r²SCAN+rVV10 predicts that K5CuPoO2 (P4/mmm) has a vibrational free energy (50 K) of 30 meV/atom, a vibrational free energy (100 K) of 24 meV/atom, a vibrational free energy (200 K) of 0.0 meV/atom, a vibrational free energy (298 K) of -34 meV/atom, a vibrational free energy (600 K) of -183 meV/atom and a vibrational free energy (1000 K) of -439 meV/atom.

DFT-r2SCAN predicts that HgCd5O6 (C2/m) has a vibrational free energy (50 K) of 40 meV/atom, a vibrational free energy (100 K) of 36 meV/atom, a vibrational free energy (200 K) of 20 meV/atom, a vibrational free energy (298 K) of -6 meV/atom, a vibrational free energy (600 K) of -127 meV/atom and a vibrational free energy (1000 K) of -346 meV/atom.

r²SCAN+rVV10 predicts that platinum tetrafluoride (No. 13) has a vibrational free energy (50 K) of 59 meV/atom, a vibrational free energy (100 K) of 56 meV/atom, a vibrational free energy (200 K) of 43 meV/atom, a vibrational free energy (298 K) of 21 meV/atom, a vibrational free energy (600 K) of -81 meV/atom and a vibrational free energy (1000 K) of -272 meV/atom.

DFT-r2SCAN gives ordered Ba0.5Sr0.5AgSF (No. 99) a vibrational free energy (50 K) of 28 meV/atom, a vibrational free energy (100 K) of 23 meV/atom, a vibrational free energy (200 K) of 0.0 meV/atom, a vibrational free energy (298 K) of -33 meV/atom, a vibrational free energy (600 K) of -179 meV/atom and a vibrational free energy (1000 K) of -432 meV/atom.